DFT results

PBEsol predicts that tetragonal AgCd₂GaS₄ (I-42m, no. 121) (remark: doubtful) has a low-frequency dielectric constant of 10.1.